{"formula": "Al2 Ga1 In1 O6", "sg": "P-3m1", "case": "[0001] axis strained by +2.25%, remaining dimensions unchanged", "xc": "PBE0@PBE", "calculated min. direct gap [eV]": 5.255}
{"formula": "InAlNSb", "sg": "P3m1", "xc": "PET-OMat-S (machine-learned potential)", "B_0 [GPa]": 64}
{"formula": "NaNbS2", "sg": "P63/mmc", "case": "on the lattice of NaNbSe2", "xc": "HSE06@PBE", "calculated min. direct gap [eV]": 1.359}
{"formula": "lead zirconate titanate 50/50", "sg": "Pmm2", "case": "under biaxial strain of -0.8% in the (001) plane", "xc": "DFT (PBEsol)", "atomic volume [Å3/atom]": 14}